Computed values

Within r²SCAN + T-matrix, the point defect Sn<sub>Zn</sub> in wurtzite ZnO in P6<sub>3</sub>mc, hexagonal (in the q = +2 charge state) (remark: not checked against measurements; the defect's scattering is probably a little low; a charged defect's resonance can depend on the cell's size; the change in the bonds probably reaches beyond the atoms calculated) is found to have a lowest resonance frequency of phonon scattering from scattering phase shifts, sharp and broad resonances alike of 2.2 THz. Within PBEsol (partly with r²SCAN force constants) + T-matrix, the point defect P<sub>Si</sub> in beta-Si<sub>3</sub>N<sub>4</sub> (q = -1, P displaced from the lattice site on relaxation, similar to a vacancy–interstitial complex) (remark: not checked against measurements; the defect's scattering is probably a little low; a charged defect's resonance can depend on the cell's size; this method makes the pure crystal's conductivity far too high) is found to have a lowest resonance frequency of phonon scattering from scattering phase shifts, sharp and broad resonances alike of 5.1 THz. Mg on C's site in 3C-SiC in F-43m (charge +1, 1 unpaired electron, Mg relaxed off the site, like an interstitial beside a vacancy) was studied in HSE06 (partly with r²SCAN force constants) + T-matrix (remark: not checked against measurements; the defect's scattering is probably a little low; a charged defect's resonance can depend on the cell's size; leaves out scattering by the defect's spin or reorientation; rough, as its electronic state depends on the k-points), where its lowest resonance frequency of phonon scattering from scattering phase shifts, sharp and broad resonances alike equals 3.7 THz. P on Zn's site in zinc-blende ZnSe in F-43m (charge +1) was studied in PBEsol (partly with r²SCAN force constants) + T-matrix (remark: not checked against measurements; the defect's scattering is probably a little low; a charged defect's resonance can depend on the cell's size; from a small supercell, whose images affect the defect strongly), where its lowest resonance frequency of phonon scattering from scattering phase shifts, sharp and broad resonances alike equals 1.3 THz. Within r²SCAN + T-matrix, Au on Al's site in alpha-Al2O3 in R-3c (charge -2, Au relaxed off the site) (remark: not checked against measurements; the defect's scattering is probably a little low; a charged defect's resonance can depend on the cell's size) is found to have a lowest resonance frequency of phonon scattering from scattering phase shifts, sharp and broad resonances alike of 2.3 THz. Interstitial Ni in beta-Ga2O3 in C2/m (charge +2, 2 unpaired electrons) was studied in PBEsol (partly with r²SCAN force constants) + T-matrix (remark: not checked against measurements; the defect's scattering is probably a little low; a charged defect's resonance can depend on the cell's size; leaves out scattering by the defect's spin or reorientation), where its lowest resonance frequency of phonon scattering from scattering phase shifts, sharp and broad resonances alike equals 2.5 THz. Within r²SCAN + T-matrix, H on O's site in wurtzite BeO in P63mc (charge -1, H relaxed off the site, like an interstitial beside a vacancy) (remark: not checked against measurements; the defect's scattering is probably a little low; a charged defect's resonance can depend on the cell's size) is found to have a lowest resonance frequency of phonon scattering from scattering phase shifts, sharp and broad resonances alike of 7.3 THz.